Computed values

r²SCAN run on Ta₃Hf₂W₃ (Immm, #71) finished: D_calc = 16.79 g cm⁻³, mean nearest-neighbour distance = 2.767 Å, lattice parameter a = 3.303 Å, b-axis lattice constant = 4.669 Å, c-axis lattice parameter = 18.62 Å, Hf-site bond length averaged over the 14 nearest neighbours = 3.108 Å
HSE06 run on HgMoO₄ (P2/c, #13) finished: D_calc = 7.583 g cm⁻³, mean nearest-neighbour distance = 1.871 Å, lattice parameter a = 5.208 Å, b-axis lattice constant = 5.989 Å, c-axis lattice parameter = 5.063 Å, angle between the a and c axes of the conventional cell = 90.87 degrees
r²SCAN run on Ba₅Sr₃Ca₂Zn₂ (I4mm, #107), ordered I4mm structure with 53% unlike-atom pairs finished: D_calc = 3.325 g cm⁻³, mean nearest-neighbour distance = 3.780 Å, lattice parameter a = 5.829 Å, c-axis lattice parameter = 34.10 Å
r²SCAN run on Na₂BaNb₂O₇ (I4/mmm, #139) finished: D_calc = 4.979 g cm⁻³, mean nearest-neighbour distance = 2.078 Å, lattice parameter a = 4.049 Å, c-axis lattice parameter = 19.57 Å, Na-site bond length averaged over the 4 nearest neighbours = 2.220 Å
r²SCAN run on LiGe₂As₃ (Imm2, #44) finished: D_calc = 4.534 g cm⁻³, mean nearest-neighbour distance = 2.415 Å, lattice parameter a = 3.947 Å, b-axis lattice constant = 11.99 Å, c-axis lattice parameter = 5.834 Å, Li-site bond length averaged over the 4 nearest neighbours = 2.492 Å
r²SCAN run on Nb₂TiTa₅ (Imm2, #44) finished: D_calc = 13.20 g cm⁻³, mean nearest-neighbour distance = 2.828 Å, lattice parameter a = 3.306 Å, b-axis lattice constant = 4.642 Å, c-axis lattice parameter = 18.67 Å, Ti-site bond length averaged over the 8 nearest neighbours = 2.854 Å
PBEsol run on Co₃Pd (P6̄m2, #187) finished: D_calc = 10.13 g cm⁻³, mean nearest-neighbour distance = 2.454 Å, lattice parameter a = 2.566 Å, c-axis lattice parameter = 8.142 Å, Pd-site bond length averaged over the 12 nearest neighbours = 2.593 Å
HSE06+D3 run on Sn₂S₃Se (P1, #1) finished: D_calc = 4.650 g cm⁻³, mean nearest-neighbour distance = 2.579 Å
PBEsol run on TiNi4Si5 (P4/mmm) finished: D_calc = 6.062 g cm⁻³, mean nearest-neighbour distance = 2.467 Å, lattice parameter a = 2.661 Å, c-axis lattice parameter = 16.37 Å, average Si-site bond length (first coordination sphere) = 2.448 Å
PBEsol run on Cd₃SnSSe₃ (Cm, #8) finished: D_calc = 6.658 g cm⁻³, mean nearest-neighbour distance = 2.774 Å, lattice parameter a = 13.23 Å, b-axis lattice constant = 4.011 Å, c-axis lattice parameter = 6.921 Å, angle between the a and c axes of the conventional cell = 100.2 degrees
r²SCAN run on Zn₃HfRh₈ (P3m1, #156) finished: D_calc = 10.87 g cm⁻³, mean nearest-neighbour distance = 2.600 Å, lattice parameter a = 5.064 Å, c-axis lattice parameter = 8.236 Å, Zn-site bond length averaged over the 16 nearest neighbours = 2.991 Å
r²SCAN run on RuPt₄NiAl₄ (Amm2, #38) finished: D_calc = 11.89 g cm⁻³, mean nearest-neighbour distance = 2.487 Å, lattice parameter a = 7.720 Å, b-axis lattice constant = 2.906 Å, c-axis lattice parameter = 13.05 Å, average Al-site bond length (first coordination sphere) = 2.529 Å